At the ωB97X-D3(BJ) level, the pre-reaction complex of the gas-phase ligand exchange MoO2Br2 + AlCl3 → MoO2BrCl + AlBrCl2 (total electron spin 0) shows an Al-Br internuclear distance for the bond formed in going from reactants to products of 4.28 Å and a Mayer bond order for the aluminum–bromine bond established in the course of the reaction of 0.00.
According to ωB97X-D3(BJ), the product complex of the gas-phase ligand exchange MoO2Br2 + Al(N(CH3)2)3 → MoO2(N(CH3)2)Br + Al(N(CH3)2)2Br (spin-zero state) has an Al-Br internuclear distance for the bond formed in going from reactants to products of 2.28 Å and a Mayer bond order for the aluminum–bromine bond established in the course of the reaction of 1.08.
At the ωB97X-D3(BJ) level, the product complex of the gas-phase ligand exchange MoO2Br2 + AlH(CH3)2 → MoH(O)2Br + Al(CH3)2Br (singlet) shows an Al-Br internuclear distance for the bond formed in going from reactants to products of 2.54 Å and a Mayer bond order for the aluminum–bromine bond established in the course of the reaction of 0.39.
According to ωB97X-D3(BJ), the gas-phase ligand exchange MoO2Br2 + Al(N(CH3)2)3 → MoO2(N(CH3)2)Br + Al(N(CH3)2)2Br has an Al-Br distance (new bond, second product) of 2.26 Å, a MBO of the newly formed Al–Br bond in product 2 of 1.12 and a Hirshfeld atomic charge of Al in the second reaction product of 0.54 e.
According to PBE0-D3(BJ), gaseous AlBr2 has an Al-Br bond distance, center to ligand of 2.262 Å, an IAO net atomic charge on the central aluminum atom of 0.57 e and a net Bader charge on the Al center of 1.55 e.
According to ωB97X-D3(BJ), the reactant-side complex (gas-phase ligand exchange, NbBr$_{5}$ + Al(CH$_{3}$)$_{3}$ → Nb(CH$_{3}$)Br$_{4}$ + Al(CH$_{3}$)$_{2}$Br) (spin-zero state) has an Al-Br internuclear distance for the bond formed in going from reactants to products of 2.75 Å and a Mayer bond order for the aluminum–bromine bond established in the course of the reaction of 0.25.
According to ωB97X-D3(BJ), gaseous AlBr3(C2H4) (name: tribromo(ethylene)aluminium) has an Al–Br interatomic distance (central atom to ligand) of 2.252 Å, an Al–C interatomic distance (central atom to ligand) of 2.541 Å, a smallest ∠(Br–Al–Br) of 116 °, a widest angle at aluminum between two Al–Br bonds of 117 °, a smallest Br-Al-C2H4 angle of 97 degrees and a largest Br-Al-C2H4 angle of 102 degrees.
According to ωB97X-D3(BJ), an intermediate of the gas-phase ligand exchange MoBr4 + Al(CH3)2Cl → MoBr3Cl + Al(CH3)2Br (triplet, with both the old and the new bonds) has an Al-Br internuclear distance for the bond formed in going from reactants to products of 2.52 Å and a Mayer bond order for the aluminum–bromine bond established in the course of the reaction of 0.44.
At the ωB97X-D3(BJ) level, gaseous AlBr3(PMe3)⁺ (doublet, cation of: tribromo(trimethylphosphine)aluminium) shows an Al–Br interatomic distance (central atom to ligand) of 2.230 Å, an interatomic distance d(Al-P) of 2.733 Å, a smallest ∠(Br–Al–Br) of 120 °, a widest angle at aluminum between two Al–Br bonds of 121 °, a narrowest Br–Al–P angle of 86 ° and a maximum Br-Al-P angle of 90 °.
At the ωB97X-D3(BJ) level, the product complex of the gas-phase ligand exchange BBr3 + AlCl3 → BBr2Cl + AlBrCl2 (singlet) shows an Al-Br internuclear distance for the bond formed in going from reactants to products of 2.24 Å and a Mayer bond order for the aluminum–bromine bond established in the course of the reaction of 1.18.
At the ωB97X-D3(BJ) level, the reactant complex of the gas-phase ligand exchange NbBr5 + AlH(CH3)2 → NbHBr4 + Al(CH3)2Br (singlet) shows an Al-Br internuclear distance for the bond formed in going from reactants to products of 2.68 Å and a Mayer bond order for the aluminum–bromine bond established in the course of the reaction of 0.30.
At the ωB97X-D3(BJ) level, an intermediate of the gas-phase ligand exchange BBr3 + AlH3 → BHBr2 + AlH2Br (singlet, with both the old and the new bonds) shows an Al-Br internuclear distance for the bond formed in going from reactants to products of 2.38 Å and a Mayer bond order for the aluminum–bromine bond established in the course of the reaction of 0.76.
At the ωB97X-D3(BJ) level, the reactant complex of the gas-phase ligand exchange NbBr5 + AlCl3 → NbBr4Cl + AlBrCl2 (singlet) shows an Al-Br internuclear distance for the bond formed in going from reactants to products of 2.49 Å and a Mayer bond order for the aluminum–bromine bond established in the course of the reaction of 0.56.
At the ωB97X-D3(BJ) level, the reactant-side complex (gas-phase ligand exchange, ScBr$_{3}$ + Al(CH$_{3}$)$_{3}$ → Sc(CH$_{3}$)Br$_{2}$ + Al(CH$_{3}$)$_{2}$Br) (spin-zero state) shows an Al-Br internuclear distance for the bond formed in going from reactants to products of 5.41 Å and a Mayer bond order for the aluminum–bromine bond established in the course of the reaction of 0.00.
According to ωB97X-D3(BJ), a ligand-transfer intermediate in the gas-phase reaction TiBr$_{4}$ + AlI$_{3}$ → TiBr$_{3}$I + AlBrI$_{2}$ (singlet, with both the reactant and the product bonds) has an Al-Br internuclear distance for the bond formed in going from reactants to products of 2.37 Å and a Mayer bond order for the aluminum–bromine bond established in the course of the reaction of 0.76.
At the ωB97X-D3(BJ) level, the reactant complex of the gas-phase ligand exchange MoO2Br2 + Al(N(CH3)2)3 → MoO2(N(CH3)2)Br + Al(N(CH3)2)2Br (spin-zero state) shows an Al-Br internuclear distance for the bond formed in going from reactants to products of 4.75 Å and a Mayer bond order for the aluminum–bromine bond established in the course of the reaction of 0.00.